Q: What does r2SCAN+rVV10 give for an F atom (bonded to Mo; F-Mo 1.82 Å; one of 4 alike) of intact adsorbed MoF6 on fluorinated monoclinic HfO2(-111) surface (18.3 F/nm²) (surface coverage 0.76 nm⁻²) (remark: the surface is metastable, as it has a lower form; a bond of the surface opens)?
A: The height z (z = 0 at the top heavy atom of the adsorbate-free surface) is 1.4 Å.

Task: estimate the r2SCAN+rVV10 result for an O atom (in C12H28HfO4; bonded to C and Hf; O-C 1.41 Å, O-Hf 1.94 Å) of reacted Hf(OiPr)4 (split into C9H21HfO3 (on O) and C3H7O (on Si)) on a-SiO2 with OH coverage of 4.1 nm⁻² (surface coverage 0.34 nm⁻²) (remark: one small patch, and a learned potential made the glass; the surface is metastable, as it has a lower form; other products may be lower).
Answer: height z (z = 0 at the top heavy atom of the adsorbate-free surface) 0.4 Å